Within r2SCAN+rVV10, NiFe2Se3 in R-3c is found to have an E_form of -0.27 eV/atom.
Sc3Zr3NiSb2 in P-62m was studied in DFT-PBEsol, where its theoretical density equals 6.26 g/cm3, its energy relative to competing phases equals 47 meV atom⁻¹ and its DOS at the Fermi level equals 1.16 per eV per atom.